Computed values

Q: What does r2SCAN give for AuInSe₂ (P3m1, #156) (remark: doubtful)?
A: The average Fermi velocity is 3.525 10⁵ m/s.